r²SCAN-D4//ωB97X-D3(BJ) predicts that ReCl5 + H2O2 → Re(OOH)Cl4 + HCl (gas-phase protonolysis) (remark: the same calculation in ωB97M-V missed its lab check on transition metals' reaction enthalpies; strong spin-orbit coupling is left out) has a ΔH_rxn at 298 K of -37.5 kJ/mol.
hybrid DFT (HSE06) predicts that a defect pair of a tin-for-gallium substitution and an iron-for-gallium substitution in GaN (charge +1, spin 5/2, about Cs symmetry, nucleus: Fe with 4 N at 1.95 to 1.99 Å, part of the defect and with the most spin) has a site spin magnetisation (Voronoi-cell integration) of 4.133 electrons, a net s-electron spin within the atom's projector augmented-wave sphere of 0.017 electrons, a local p-channel spin population (PAW-sphere projection) of 0.091 electrons and an atomic d spin population ρ_d (PAW sphere) of 3.931 electrons.
rev-vdW-DF2 with HSE06 band edges gives a potassium-for-cerium substitution in fluorite CeO2 (each chemical potential set to the energy per atom of the pure element) (remark: not checked against measurements) a ΔH_f (E_F = E_VBM + E_g/2) of 9.26 eV and a q minimizing the formation energy E_f(q) at E_F = E_g/2 above the VBM of -3 e.
r²SCAN with a full core hole predicts that an O atom (of a hydroxyl; neighbours Ga at 1.94 Å (which has 5 O), In at 2.31 Å (6 O); H at 0.968 Å; 0.97 Å from the defect) at interstitial H (charge +1; as a hydroxyl; nearest metals Ga at 2.4 Å, Ga at 2.6 Å, In at 2.8 Å, In at 3.1 Å and Zn at 3.3 Å) in InGaZnO4 in a low-density amorphous state at 5.24 g/cm³ (convolved with a 1 eV broadening function, energies calibrated on the observed peak of ZnO) (remark: not checked against measurements; a learned potential made the glass; includes a lasting rearrangement of the glass) has an oxygen K-edge photoabsorption cross section at peak 1 of 4 of 1.54 Mb, a maximum cross-section σ_max of O K-edge absorption peak 2 of 4 of 0.94 Mb, an absolute height of the 3rd of 4 oxygen K-edge absorption peaks of 0.85 Mb and a σ_peak (O K-edge, peak 4 of 4) of 0.41 Mb.
rev-vdW-DF2 gives the reaction NiO(iPr-dad)* → Ni(iPr-dad)* + O* on Ni(111) (iPr-dad: 1,4-diisopropyl-1,4-diazabutadiene) (remark: the saddle has no imaginary mode on a rigid slab) a breaking Ni-O bond distance at the TS of 2.42 angstrom, a transition-state net Bader charge of the adsorbate of -0.80 e and a ΔZPE‡ (forward) of -0.02 eV.
collision-limit rate theory on ωB97M-V//ωB97X-D3(BJ) gives the gas-phase protolysis ZrHF3 + H2 → ZrH2F2 + HF (remark: this method missed its lab check on rates; no saddle was found, and the real rate may be far lower) a log10 of an upper limit on the rate constant (cm³ molecule⁻¹ s⁻¹) at 100 °C in the high-pressure limit of -38.8, a log10 of an upper limit on the rate constant (cm³ molecule⁻¹ s⁻¹) at 200 °C in the high-pressure limit of -32.2, a log10 of an upper limit on the rate constant (cm³ molecule⁻¹ s⁻¹) at 300 °C in the high-pressure limit of -28.0 and a log10 of an upper limit on the rate constant (cm³ molecule⁻¹ s⁻¹) at 400 °C in the high-pressure limit of -25.0.
ωB97X-D3(BJ) gives the post-reactive complex for WO2Cl2 + GeH4 → WH(O)2Cl + GeH3Cl (ligand exchange, gas phase) (multiplicity: singlet) a distance between the W and Cl atoms whose bond is broken in the reaction of 2.86 angstrom, a Mayer bond order of the W–Cl bond broken in the reaction of 0.24, a distance between the Ge and H atoms whose bond is broken in the reaction of 4.36 angstrom, a Mayer bond order of the Ge–H bond broken in the reaction of 0.00, a distance between the W and H atoms that become bonded in the reaction of 1.72 angstrom and a Mayer bond order of the new W–H bond made by the reaction of 0.96.
detailed balance with unit sticking on optB88-vdW//rev-vdW-DF2 predicts that CH3OH adsorbed on Al/Cu-terminated η2-CuAl(001) (axes b < c < a) (remark: the same calculation in rev-vdW-DF2 missed its lab check on binding energies) has a log10 of the thermal desorption rate constant k_des in s⁻¹ at 200 °C of 5.9, a log10 of the thermal desorption rate constant k_des in s⁻¹ at 300 °C of 7.6 and a log10 of the thermal desorption rate constant k_des in s⁻¹ at 400 °C of 8.8.
DFT (PBEsol) gives hydrogen diffusion along the (001) Σ5 twist boundary in fcc Cu (remark: the same calculation in r2SCAN missed its lab check) a H interstitial migration barrier along [310] of 0.28 eV and a H interstitial migration barrier along [-130] of 0.28 eV.
hybrid DFT (HSE06) gives hydrogen interstitial defect in a-In-Si-O, In/Si = 14/1 (model 1 (152 atoms/cell), Fermi level at E_C, reservoir ½H2) (remark: a learned potential made the glass; the activation energy is too high, to judge by measurements on In-Ga-Zn oxides) a formation plus migration energy for long-range diffusion, from the lowest-energy site, charge state +1 of -0.16 eV.
B3LYP-D4/C-PCM gives the wet-etch step in which aqueous HF2⁻ and NH4⁺ together break the Ge-Si bond of the SiGe model Ge(SiH3)3-SiH3 (microsolvated by 3 additional H2O, c(preassociated etchant) = 1 mol/L, direct path without an adduct) (remark: this method missed its lab check; ωB97M-V's barriers for Ge and SiGe are far above those from measured etch rates) a ΔG at 25 °C from the lower to the upper of the two points defining the ωB97M-V barrier of 194.6 kJ/mol.
ωB97X-D3(BJ) predicts that gaseous Cr(CO)4(PH3) (name: tetracarbonyl(phosphine)chromium) has a Cr Hirshfeld charge of 0.23 e, a minimum Hirshfeld charge on a single CO ligand of -0.14 e, a highest sum of the C and O Hirshfeld charges within one carbonyl ligand of -0.08 e and a phosphine ligand charge (Hirshfeld) of 0.17 e.
r²SCAN+rVV10 predicts that the reaction Ta-O + CH3OH → Ta-OCH3 + H-O of one molecule with one Ta-O bond in non-crystalline Ta2O5 (initial state with the molecule next to one typical site: 2.03 Å bond, target Ta with 6 O neighbors, leaving O with 3 Ta neighbors, angles to the bond 130° and 135°) (remark: a learned potential made the glass; other bonds change too) has a Bader atomic charge Q of the attacked tantalum centre of 3.02 e, a q_Bader(leaving O) of -1.29 e, a Bader charge of the molecule-derived O of -1.24 e and a QTAIM charge of the transferred H atom of 0.68 e.
DD-r²SCAN + one-dimensional multiphonon theory with HSE06 coupling predicts that a defect pair of the silicon vacancy and a phosphorus-for-silicon substitution in alpha-quartz SiO2 (μ_tot(q = +1) = 2 μB, μ_tot(q = 0) = 1 μB) (remark: one vibration describes it poorly; other routes probably dominate; such values missed their lab check badly, and real capture can be far faster) has a σ_n(T = 300 K) for direct multiphonon capture of an electron at a defect of charge +1 of 8.7e-19 cm².
DFT (r2SCAN) predicts that a Ga atom (neighbours O at 1.85, 1.92, 1.94 and 2.00 Å; H at 1.70 Å; nearest metal Ga at 2.90 Å; 1.7 Å from the defect) at interstitial H (charge -1; as H on metal; nearest metals Ga at 1.7 Å, Zn at 1.8 Å, Ga at 2.7 Å, Ga at 3.1 Å and In at 3.2 Å) in amorphous In-Ga-Zn oxide (In:Ga:Zn = 2:3:1) (remark: not checked against measurements; a learned potential made the glass; usually not the lowest form at this charge; without the cell's charged background, about 0.2 eV higher per unit of positive charge; with the core hole its sign may differ) has an initial-state Ga 1s core-level binding energy shift relative to the Ga average in the defect-free film of 0.06 eV and a defect-induced initial-state shift in the Ga 1s binding energy of the same atom of 0.01 eV.
r²SCAN on r²SCAN+rVV10 geometries predicts that R3m γ-InSe with 6.25% Si_In (Si concentration 1.1×10²¹ cm⁻³) (bulk layered crystal, periodic array of neutral dopants, site beside 3 Se and 1 In (in its layer's upper half, along z), at the undoped r2SCAN+rVV10 lattice, site symmetry 3m) (remark: the same calculation in HSE06 missed its lab check; another form is close in energy, and other methods may prefer it) has a relative change in optical effective mass due to spin-orbit coupling for the undoped host with rigid bands at the same electron density of 1 %.